When a pair made of Cu in an interstitial position and Ca at the Hf position in monoclinic HfO2 (#14) (charge 0, spin 1/2, about C1 symmetry, nucleus: Cu with 4 O at 1.90 to 1.94 Å, 1 Ca at 2.52 Å and 1 Hf at 2.58 Å, part of the defect and with the most spin) is calculated with PBEsol on HSE06 geometries (remark: transition-metal guests' couplings missed their lab check; the orbital term is left out, and may be large), the ⁶³Cu anisotropic hyperfine constant b (A∥ = a + 2b) is -207 MHz.